Simulation summary

Task: estimate the SevenNet-l3i5+D3(BJ) (machine-learned potential) result for ordered YInAl0.5Ga1.5O6 [R3, No. 146].
Answer: E_form -2.33 eV atom⁻¹

Task: estimate the PBE+D3(BJ) result for molybdenum rhenium sulfide (MoReS4) [Pm, No. 6].
Answer: E_form -0.72 eV atom⁻¹

Q: What does revPBE give for Cs2AgInCl6 double perovskite [Fm-3m]?
A: The E_form is -1.52 eV atom⁻¹.

Task: estimate the MACE-MPA-0 (machine-learned potential) result for a 2D form of ordered Sn0.5Si0.25Ge0.25Se0.5S1.5.
Answer: E_form -0.32 eV atom⁻¹

Q: What does PBE+D3(BJ) give for CsB3H3 [Fm-3m, No. 225] (remark: doubtful: it includes the strain energy of another functional's geometry)?
A: The E_form is -0.31 eV atom⁻¹.

Q: What does rev-vdW-DF2 give for Sn5SiGe6 [P3m1]?
A: The E_form is 0.08 eV atom⁻¹.

Q: What does MACE-MPA-0+D3(BJ) (machine-learned potential) give for CdZn4Se5 [I-4m2]?
A: The E_form is -0.66 eV atom⁻¹.

Q: What does LDA give for zinc blende GaAs [F-43m, No. 216] (remark: doubtful: it includes the strain energy of another functional's geometry)?
A: The E_form is -0.32 eV atom⁻¹.
In experiments on GaAs (F-43m), the formation enthalpy is -74.1 kJ/mol (zincblende, 298.15 K).

Q: What does MACE-MPA-0 (machine-learned potential) give for alpha-GaPO4 [P3121, No. 152]?
A: The E_form is -2.30 eV atom⁻¹.
In the lab, it shows a formation enthalpy of -1413 kJ/mol (trigonal).

Task: estimate the GGA-PBE result for ordered Ta0.5Nb0.5C [R-3m, No. 166].
Answer: E_form -0.64 eV atom⁻¹

Task: estimate the MACE-MPA-0 (machine-learned potential) result for ordered Sn0.5Ge2.5N4 [I-4, No. 82].
Answer: E_form 0.03 eV atom⁻¹

Task: estimate the GGA-PBE result for titanium molybdenum nitride (TiMo3N4) [P-6m2, No. 187].
Answer: E_form -0.70 eV atom⁻¹

Q: What does r2SCAN+D3(BJ) give for 1T-TiTe2?
A: The E_form is -0.83 eV atom⁻¹.
Measurements on TiTe2 (P-3m1) find a formation enthalpy of -50.9 kcal/mol.

Task: estimate the GGA-PBE result for TiPdNi2Si4 [Pm] (remark: doubtful: it includes the strain energy of another functional's geometry).
Answer: E_form -0.38 eV atom⁻¹

Q: What does PET-OMAD-S (machine-learned potential) give for titanium niobium nitride (Ti3NbN4) [Cmmm, No. 65]?
A: The E_form is -1.77 eV atom⁻¹.

Q: What does r2SCAN+rVV10 give for ordered CoAgSi1.5Ge0.5 [Pm, No. 6] (remark: doubtful: it includes the strain energy of another functional's geometry)?
A: The E_form is 0.01 eV atom⁻¹.